DFT results

We ran rev-vdW-DF2 on the band of the skeletal bend at N bonded to two C and Si (mixed with the motion of the slab's own bonds; the higher in wavenumber of 2 such; one mode per cell) at the reacting site after the step Hf(NEtMe)4 → Hf(NEtMe)3* + NEtMe* on pristine Si(100) in the p(2×2) asymmetric-dimer structure (in-plane cell area of 1.2 nm²) (remark: the product may have lower forms; less sure, as it couples to atoms that were held) and found that its harmonic wavenumber is 427 cm-1. When the band of the scissor of NH2 bonded to Si (3 modes per cell) at the reacting site after the step N-H* + SiMe3(NMe2) → N-SiMe2(NMe2)* + CH4 on β-Si₃N₄(0001) with 6.0 NH₂/nm² and 6.0 NH/nm² (in-plane cell area of 1.5 nm²) is calculated with DFT (PBEsol) (remark: such values missed their lab check in r2SCAN+rVV10; the product may have lower forms), the harmonic wavenumber (intensity-weighted mean) is 1444 cm-1. We ran rev-vdW-DF2 on the band of the bend of NH bonded to C and Hf (mixed with the bend of CH bonded to two C; C-C stretch of CH bonded to two C; the higher in wavenumber of 2 such; one mode per cell) at the reacting site after the step OH* + aniline → NHPh* + H2O on hydroxylated m-HfO₂(1̄11) with 2.3 terminal and 2.3 bridging OH groups per nm² (in-plane cell area of 1.3 nm²) (remark: such values missed their lab check in r2SCAN+rVV10; the product may have lower forms) and found that its harmonic wavenumber is 1181 cm-1. We ran ωB97X-D3(BJ) on gaseous InHI2⁺ (doublet, cation of: hydridodiiodoindium) and found that its harmonic wavenumber (mode 1 of 6 in ascending order) is 103 cm-1, its harmonic wavenumber (mode 2 of 6 in ascending order) is 153 cm-1, its harmonic wavenumber (mode 3 of 6 in ascending order) is 236 cm-1, its harmonic wavenumber (mode 4 of 6 in ascending order) is 389 cm-1, its harmonic wavenumber (mode 5 of 6 in ascending order) is 393 cm-1 and its harmonic wavenumber (mode 6 of 6 in ascending order) is 2029 cm-1. When the band of the O-Si stretch of SiH3 bonded to O (mixed with the Si-O stretch of O bonded to Hf and Si; symmetric Hf-O stretch of O bonded to Hf and Si; one mode per cell) at the reacting site after the step Hf-O-H* + SiH3(NiPr2) → Hf-O-SiH3* + HNiPr2 (earlier: HfCl4 binds at O-H and loses Cl as HCl, then H2O replaces the grafted group's Cl with OH, releasing HCl (three times)) on α-cristobalite SiO₂(101) slab bearing 4.9 single silanols (≡Si-OH) per square nanometer of surface (in-plane cell area of 1.6 nm²) is calculated with DFT (PBEsol) (remark: such values missed their lab check in r2SCAN+rVV10; the product may have lower forms), the harmonic wavenumber is 1049 cm-1. We ran RPBE at r²SCAN's lattice on the Hᵢ–Hᵢ center in ordered Hf₀.₅Zr₀.₅O₂ (space group Pc) (polar orthorhombic phase, Hf and Zr in alternate (001) planes, charge 0, C1 symmetry, local vibrational mode: the highest of 4, mainly a stretch of H-H) and found that its harmonic wavenumber is 4098 cm-1. When gaseous PbS2⁻ (doublet, anion of: lead disulfide) is calculated with ωB97X-D3(BJ), the harmonic wavenumber (mode 1 of 3 in ascending order) is 102 cm-1, the harmonic wavenumber (mode 2 of 3 in ascending order) is 346 cm-1 and the harmonic wavenumber (mode 3 of 3 in ascending order) is 363 cm-1. When a vacancy of O next to interstitial H in alpha-Al2O3 (space group R-3c) (charge -1, C1 symmetry, local vibrational mode: the 2nd highest of 3, a bend or wag of H across its bonds to Al and Al) is calculated with RPBE at r²SCAN's lattice, the harmonic wavenumber is 1264 cm-1. When interstitial H next to interstitial H in anatase TiO2 (space group I41/amd) (charge +2, C2h symmetry, local vibrational mode: the 4th highest of 4, shared by the defect's H and H) is calculated with r2SCAN meta-GGA (remark: may lie within the host's longitudinal optical band), the harmonic wavenumber is 930 cm-1. We ran rev-vdW-DF2 on the band of the antisymmetric Zn-F stretch of F bonded to two Zn (mixed with the antisymmetric Zn-O stretch of O bonded to four Zn; the lower in wavenumber of 2 such; 4 modes per cell) on fluorinated wurtzite ZnO(10-10), with 11.9 F per nm² (1.3 nm² cell) (remark: such values missed their lab check in r2SCAN+rVV10; less sure, as it couples to atoms that were held) and found that its harmonic wavenumber (intensity-weighted mean) is 327 cm-1. We ran RPBE at r²SCAN's lattice on the As_Ga–O_As center in zincblende gallium monoarsenide (space group F4̄3m) (charge -1, Cs symmetry, local vibrational mode: the highest of 2, an asymmetric Ga-O-Ga stretch) (remark: may depend on the cell's size and k-points) and found that its harmonic wavenumber is 523 cm-1. We ran RPBE at r²SCAN's lattice on the Nb_Zr–Hᵢ center in monoclinic zirconium(IV) oxide (space group P2₁/c) (charge 0, C1 symmetry, local vibrational mode: the 2nd highest of 3) and found that its harmonic wavenumber is 1174 cm-1. We ran DFT (PBEsol) on the band of the Ge-H stretch of GeH bonded to three Si (mixed with the Ge-H stretch of GeH bonded to Ge and two Si; one mode per cell) on Si0.5Ge0.5(100)-(2×1), with one H on each dimer atom (1.2 nm² cell) (remark: one random arrangement of the alloy) and found that its harmonic wavenumber is 2010 cm-1. When the Hᵢ defect in cubic scandium sesquioxide (space group Ia3̄) (charge +1, C1 symmetry, local vibrational mode: the 2nd highest of 3, a bend or wag of H across its bond to O) is calculated with HSE06 at r²SCAN's lattice, the harmonic wavenumber is 1127 cm-1. When the band of the antisymmetric C-H stretch of CH3 bonded to C (2 modes per cell) at the reacting site before the step Et* + H* → C2H6 (earlier: C2H6 dissociates at a bond to H) on clean Ru(0001) surface (in-plane cell area of 1.0 nm²) is calculated with r²SCAN+rVV10 (remark: such values missed their lab check in r2SCAN+rVV10), the harmonic wavenumber (intensity-weighted mean) is 3075 cm-1, the anharmonic wavenumber (Morse estimate) is 2945 cm-1 and the harmonic wavenumber with D in place of H is 2276 cm-1. We ran HSE06 at r²SCAN's lattice on Ti on Si's site next to interstitial C in 4H-SiC (space group P63mc) (4H polytype, charge 0, Cs symmetry, local vibrational mode: the 3rd highest of 3, mostly of atoms other than the defect's C, in a phonon gap) (remark: its lab check passed, but had no case like this) and found that its harmonic wavenumber is 681 cm-1. When the band of the antisymmetric deformation of CH3 bonded to C (mixed with the scissor of CH2 bonded to C and N; 6 modes per cell) at the reacting site after the step O-H* + Hf(NEtMe)4 → O-Hf(NEtMe)3* + HNEtMe on Ge(100)-(2×1), with one OH and one H on each dimer, and every OH on the same side of the row (1.3 nm² cell) is calculated with r²SCAN+rVV10 (remark: the product may have lower forms), the harmonic wavenumber (intensity-weighted mean) is 1474 cm-1 and the harmonic wavenumber with D in place of H is 1060 cm-1. We ran r²SCAN+rVV10 on the band of the As-H stretch of AsH bonded to three Al (one mode per cell) at the reacting site after the step AsH2C(CH3)3(g) → AsHC(CH3)3* + H* (at two bonded surface atoms (bare Al and bare As)) on clean AlAs(110) (in-plane cell area of 1.4 nm²) (remark: the product may have lower forms) and found that its harmonic wavenumber is 2186 cm-1, its anharmonic wavenumber (Morse estimate) is 2105 cm-1 and its harmonic wavenumber with D in place of H is 1556 cm-1.